Formula, Case, Functional, Remark, Quadrupole coupling eQVzz/h of ⁶⁹Ga [MHz], Net spin on the atom (in its Voronoi cell) [electrons]
GaN (gallium nitride), "O replacing N complexed with interstitial F, charge +1, spin 1/2, about C1 symmetry, nucleus: Ga with 4 N at 1.94 to 1.95 Å, 1.95 Å from the atom with the most spin", r2SCAN on HSE06 geometries, this charge is never the stable one, 15.8, -0.008